DFT results

Within r2SCAN+rVV10, CsNaSrCl4 [P2_1/m] is found to have an effective hole mass parallel to b of 1.1 m_0.